Simulation summary

Ga2In3P3Sb2 (No. 160) / HSE06 / volume: 27.0 Å³/atom